Formula; Symmetry; System; Functional; Longest distance from Pb to its first shell of neighbours [Å]; Mean transverse strain [%]
lead zirconate (PbZrO3); Amm2, orthorhombic; uniaxial [010] strain of +1.5%; GGA-PBEsol; 2.646; -0.496